First-principles data

Crystal, Symmetry, Theory, Result
monoclinic cesium yttrium cobalt bromide CsYCoBr6, "C2, monoclinic", r2SCAN+U+rVV10, electric field gradient Vzz at Cs -5.83 ×10²¹ V/m²; asymmetry parameter of the electric field gradient at Cs 0.01; magnitude of the Cs quadrupole coupling constant 0.484 MHz; highest Cs NQR frequency 0.104 MHz; electric field gradient Vzz at Y 0.93 ×10²¹ V/m²; asymmetry parameter of the electric field gradient at Y 0.28
MgPoO3, Pnma, r2SCAN, electric field gradient Vzz at Mg -0.77 ×10²¹ V/m²; asymmetry parameter of the electric field gradient at Mg 0.85; magnitude of the Mg quadrupole coupling constant 3.73 MHz; highest Mg NQR frequency 1.01 MHz; electric field gradient Vzz at Po -31.6 ×10²¹ V/m²; asymmetry parameter of the electric field gradient at Po 0.79
monoclinic rubidium thallium lead chloride Rb2Tl2PbCl6, "C2/m, monoclinic", r2SCAN+rVV10, electric field gradient Vzz at Rb -2.31 ×10²¹ V/m²; asymmetry parameter of the electric field gradient at Rb 0.79; magnitude of the Rb quadrupole coupling constant 7.44 MHz; highest Rb NQR frequency 4.09 MHz; electric field gradient Vzz at Tl 2.27 ×10²¹ V/m²; asymmetry parameter of the electric field gradient at Tl 0.29
KAgReCl6, P-31c, r2SCAN+rVV10, magnitude of the Cl quadrupole coupling constant 28.4 MHz; highest Cl NQR frequency 14.4 MHz
orthorhombic cesium strontium cadmium antimonide Cs2SrCdSb2, "Pmc2_1, orthorhombic", r2SCAN+rVV10, CBM effective mass 0.29 m_0
CaPd2Au5, Pbam, r2SCAN, real part of the dielectric function at 633 nm -5.7; imaginary permittivity ε″ at 633 nm 16
tetragonal Dy-Cu-In compound Dy2Cu2In, "P4/mbm, tetragonal", r2SCAN, ρλ along the worst axis 18.4 ×10⁻¹⁶ Ω m²
MFM-300(V) (C16H8O10V2), -, r2SCAN+rVV10, hydrostatic pressure coefficient of the energy gap -30.4 meV/GPa; calculated band gap volume deformation potential 1.22 eV; calculated dE_g^dir/d ln V 1.11 eV; log-log slope of magnetic moment versus volume 0.07; modulus of hydrostatic compression 40.2 GPa
orthorhombic strontium silver antimonide Sr3Ag2Sb3, "Cmcm, orthorhombic", r2SCAN+rVV10, reflectance at a wavelength of 450 nm 44 %; reflectance at a wavelength of 550 nm 35 %; reflectance at a wavelength of 633 nm 36 %; reflectance at a wavelength of 650 nm 36 %
trigonal Sc-Zr-Zn compound Sc3ZrZn8, "P3m1, trigonal", r2SCAN, elastic shear modulus 62.1 GPa; E 153 GPa; Poisson ratio 0.23; crystal density 6.26 g/cm3; modulus of hydrostatic compression 95.4 GPa; AU 0.00
Ca3In2Ga3, Cmcm, r2SCAN, mean Bader charge on calcium atoms 1.35 e; mean Bader charge on indium atoms -0.60 e; mean Bader charge on gallium atoms -0.95 e
orthorhombic iron ruthenium silicide Fe2RuSi, "Pmmm, orthorhombic", r2SCAN, mean Fe Bader volume 10.6 Å³; mean Ru Bader volume 15.8 Å³; mean Si Bader volume 11.4 Å³